Computed values

formula	symmetry	case	functional	remark	result
clean (0001) surface of ruthenium	-	reaction Ru(EtCp)(NC4H4) → C11H12NRu* + H* (by C-H scission; Ru(EtCp)(NC4H4) = (ethylcyclopentadienyl)(pyrrolyl)ruthenium) at a full inhibitor layer of acetylacetone (enol) (bound by Hacac → C5H7O2* + ½ H2; 2.5 per nm²), 1.57 nm² cell	r2SCAN+rVV10	a spectator ligand has slipped on or left its metal; an unconfirmed saddle; other bonds change too; the inhibitors move aside, over an unknown barrier	Bader charge of the reacting Ru atom at the transition state 0.08 e; Bader charge of the reacting C atom at the transition state -0.25 e; Bader charge of the reacting H atom at the transition state -0.01 e
clean (110) surface of molybdenum	-	reaction Si(OH)(OtBu)3 → Si(OH)(OtBu)2* + OtBu* (Si(OH)(OtBu)3 = tris(tert-butoxy)(hydroxy)silane), 1.12 nm² cell	optB88-vdW//r2SCAN+rVV10	r2SCAN+rVV10 missed its lab check on barriers; crowded by its periodic images	transition-state energy (relative to the separated reactants) -1.51 eV
the gas-phase oxidative addition Ir(hfac)(CO)2 + H2 → IrH2(hfac)(CO)2	-	hfac: hexafluoroacetylacetonate	ωB97M-V//ωB97X-D3(BJ)	this method missed its lab check on transition metals' reaction enthalpies	reaction enthalpy at 298 K -17.6 kJ/mol; Gibbs energy of reaction at 100 °C and 1 bar 23.0 kJ/mol; Gibbs energy of reaction at 200 °C and 1 bar 34.4 kJ/mol; Gibbs energy of reaction at 300 °C and 1 bar 46.1 kJ/mol; Gibbs energy of reaction at 400 °C and 1 bar 57.8 kJ/mol
electron-impact ion-pair formation from gas-phase RuHF2 giving RuF2⁺ and H⁻	-	-	PBE0-D3(BJ)//ωB97X-D3(BJ)	not checked against measurements	thermochemical threshold energy at 0 K 12.00 eV
CH3CH2OH adsorbed on W(110)	-	-	optB88-vdW//rev-vdW-DF2	the same calculation in rev-vdW-DF2 missed its lab check	adsorption energy (negative if bound) -1.01 eV; formation energy (against CH4(g), H2O(g) and H2(g)) 0.64 eV
pseudomorphic silver on iridium (100)	-	-	r2SCAN+rVV10	this method missed its lab check on wetting	energy per atom to add monolayer 1 from the unstrained bulk metal (negative if it wets) -0.54 eV; energy per atom to add monolayer 2 from the unstrained bulk metal -0.02 eV; energy per atom to add monolayer 3 from the unstrained bulk metal 0.03 eV; change in surface energy from the first monolayer, against the bulk metal -1.18 J/m²; binding energy per atom of the first monolayer against free atoms (positive if bound) 3.71 eV; energy per atom to bury the first monolayer under the substrate's top layer 1.64 eV
elemental tantalum	#229	Ir at a substitutional site (Ir(Ta))	PBEsol	this method missed its lab check	relaxation volume -5.1 Å³; slope of the formation energy with tensile biaxial strain in the (110) plane 63 meV/%; slope of the formation energy with tensile strain under uniaxial stress along [100] 17 meV/%
H-passivated Ge(100)-2×1 surface with H–Ge–Ge–H dimers	-	ordered monolayer of the alkene C20H40 (Ge-H* + R-CH=CH2 → Ge-CH2CH2R*, R = octadecyl), 3.13 molecules per nm², 1 per cell	rev-vdW-DF2	not checked against measurements	reaction energy per molecule (from the uncoated surface and the gas, negative if favourable) -2.85 eV; reaction energy per area (from the uncoated surface and the gas, negative if favourable) -8.9 eV/nm²
H-terminated Si(110) (apart from the reaction site)	-	band of the bend of SiH bonded to three Si (4 modes per cell) at the reacting site after the step SiH3CH3(g) → SiH2CH3* + H* (at two bonded surface atoms (bare Si and bare Si)), 1.3 nm² cell	PBEsol	not checked against measurements; the product may have lower forms	infrared intensity (per cell, field normal to the surface) 2.7 km/mol
first saddle point on the pathway for aqueous-phase Si–N cleavage by HF in a Si(OH)3–NHSi(OH)3 cluster representing silicon nitride	-	3 further explicit waters, etchant at 1 mol/L, associative path; at this point: Si-F forms	ωB97M-V/SMD//B3LYP-D4	-	Si-N Wiberg bond order (bond to the leaving group) 0.56; intrinsic atomic orbital charge on the central Si 1.91 e; intrinsic atomic orbital charge on the leaving N -0.98 e; Si-F Wiberg bond order (forming bond) 0.17
reaction H2O2 + GeH2(SiH3)2 → H2O + GeH(OH)(SiH3)2 in aqueous solution	-	undissociated molecules at 1 mol/L in pure water, no explicit solvent	r2SCAN-D4/SMD//B3LYP-D4	checked against only a few measurements	Gibbs energy of reaction at 25 °C -342.6 kJ/mol
amorphous InGaZnO4 with 6.9 OH groups/nm²	-	surface Zn atom (bonded to 4 O; 2.5 Å below the adsorbate-free surface's top heavy atom) beside intact adsorbed SiMe2(NMe2)2, coverage 0.86 per nm²	HSE06 ΔSCF on r2SCAN+rVV10 geometries	its lab check passed, but had no case like this; one small patch, and a learned potential made the glass; the surface is metastable, as it has a lower form; its calibration, in a metal, may not carry over; a bond of the surface opens	core-level Zn 2p3/2 binding energy (from the vacuum level of the adsorbate-free surface, calibrated to one measured line) 1025.93 eV
aqueous cleavage of the Si-Si bond of Si(BH3⁻)(SiH3)(OH)-SiH3 (a cluster model of silicon with boron) by OH⁻	-	3 further explicit waters, etchant at 1 mol/L, associative path	ωB97M-V/SMD//B3LYP-D4	this method missed its lab check; the change with temperature is unreliable; continuum solvation is poor at so high a charge	Gibbs energy barrier at 80 °C (largest rise from the reactants or any minimum reached first) 84.9 kJ/mol; log10 of the Eyring rate per bond in s⁻¹ (80 °C, 1 mol/L of etchant) 0.3
gas-phase reaction Al(CH3CH(CH3)O)(CH3)2 → AlH(CH3)2 + CH3C(CH3)O	-	-	CCSD(T)//PBE0-D3(BJ)	the same calculation in ωB97M-V missed its lab check	reaction enthalpy at 298 K 193.3 kJ/mol
a-In–Ga–Zn–O with cation ratio In:Ga:Zn = 1:3:2	-	Ga atom (with a share of the trapped electrons; neighbours O at 1.87, 1.98 and 1.99 Å; nearest metal Ga at 2.53 Å; 1.4 Å from the defect) at an O vacancy (charge 0; the missing O was bonded to 3 Ga; nearest metals Ga at 1.4 Å, Ga at 1.6 Å, Ga at 3.3 Å, Zn at 3.3 Å and Zn at 3.3 Å)	HSE06 on r2SCAN geometries	such values missed their lab check; a learned potential made the glass	quadrupole coupling C_Q of ⁷¹Ga -26.9 MHz; field-gradient asymmetry η 0.45
wurtzite-structure AlN with an overall cation-site La fraction of 16.7% and the dopants placed only in every other basal plane	-	stress-free, Al40La8N48 cell, uniform polarization reversal through the layered hexagonal structure	HSE06 on r2SCAN+rVV10 geometries	-	computed band gap (at the transition state) 2.18 eV
vacancy-compensated Ca-doped Pca2₁ ZrO2, Ca on 3.12% of cation sites and vacancies on 1.56% of O sites	-	clamped to the polar phase's (001) plane at +1% biaxial strain, in its own lowest orientation, one quasi-random Zr31CaO63 cell	PBEsol	not checked against measurements	shortest edge of the pseudocubic cell 5.029 Å; middle edge of the pseudocubic cell 5.105 Å; longest edge of the pseudocubic cell 5.312 Å
argutite (germanium(IV) oxide)	-	F substituting for O (F(O)), in its lowest form at each charge	DD-r2SCAN	not checked against measurements	relaxation volume (charge +1, Fermi level at the valence band top) 1.6 Å³; relaxation volume (charge +1, Fermi level at the conduction band bottom) 9.9 Å³; slope of the formation energy with tensile biaxial strain in the (001) plane (charge +1, Fermi level at the valence band top) -33 meV/%; slope of the formation energy with tensile strain under uniaxial stress along [100] (charge +1, Fermi level at the valence band top) -9 meV/%
hydroxylated α-Al2O3(0001) surface with 15.3 bridging OH groups per nm²	-	Hf atom (in Cl2HHfO; bonded to O and 2 Cl, and to 3 O of the surface) of the adsorbed product of the step O-HfCl3* + H2O → O-HfCl2(OH)* + HCl (earlier: HfCl4 binds at O-H and loses Cl as HCl), coverage 0.73 per nm²	PBEsol ΔSCF on r2SCAN+rVV10 geometries	its lab check passed, but had no case like this; its calibration, in a metal, may not carry over; the product may have lower forms; less sure for a transition metal in a compound	core-level Hf 4f7/2 binding energy (from the vacuum level of the adsorbate-free surface, calibrated to one measured line) 20.51 eV
clean (111) surface of copper	-	HfCl4 adsorbed on a full inhibitor layer of hexanethiol (bound by HexSH → C6H13S* + ½ H2; 6.1 per nm²), less one molecule per cell,, 1.48 nm² cell	optB88-vdW//r2SCAN+rVV10	not checked against measurements	molecular adsorption energy (negative if bound) -0.65 eV
N-for-O substitution in amorphous In-Zn oxide with 2 In to every 1 Zn	-	at an O site originally bonded to In at 2.09 Å, In at 2.22 Å, In at 2.25 Å, Zn at 2.47 Å	HSE06 (relaxed in HSE06)	a learned potential made the glass; not checked against measurements, and a related check on crystals missed; one site in one model; includes a lasting rearrangement of the glass	reaction energy of filling the O vacancy (negative if favourable) (from ½N2, charge 0 when empty and -1 when filled, Fermi level at the conduction band minimum) 1.09 eV; reaction energy of filling the O vacancy (negative if favourable) (from ½N2, charge +2 when empty and -1 when filled, Fermi level at the conduction band minimum) 2.48 eV
F-decorated O vacancy near the interface of amorphous Al2O3 on amorphous InGaZnO4	-	5.1 Å into the amorphous Al2O3 from interface 2	r2SCAN	one site in one model; not checked against measurements	binding energy (positive if bound) relative to a free F atom (charge +1 before and after) 6.91 eV
gaseous MoCl5(OMe2)	-	name: pentachloro(dimethyl ether)molybdenum	ωB97M-V without VV10//ωB97X-D3(BJ)	-	dipole moment 4.74 D
trisilicon tetranitride	#176	β-Si3N4-type structure, in tension along [10-10], other stresses relaxed	r2SCAN	-	strain energy (at 15% tensile strain) 244.9 meV/atom; strain energy (at 17.5% tensile strain) 327.0 meV/atom; strain energy (at 20% tensile strain) 416.6 meV/atom; strain energy (at 21.2% tensile strain) 463.2 meV/atom; strain energy (at 21.6% tensile strain) 475.3 meV/atom; strain energy (at 21.9% tensile strain) 486.9 meV/atom